compound & space group & theory & unit-cell edge length a [angstrom] & c [angstrom] & theoretical density [g/cm³] & mean nearest-neighbour (NN) spacing [angstrom] & minimum interatomic distance [angstrom] \\
\hline
rhombohedral RhPt$_3$Pd$_3$ & R$\bar{3}$, no. 148 & r2SCAN meta-GGA & 7.308 & 13.51 & 16.06 & 2.725 & 2.720 \\